First-principles data

Crystal, Symmetry, Method, Volume [Å³ per atom]
ordered Ga0.5Al0.5N, P3m1, PET-OMat-S (machine-learned potential), 11.2
InGa2Al2Sb5, R3m, DFT (PBEsol), 30.0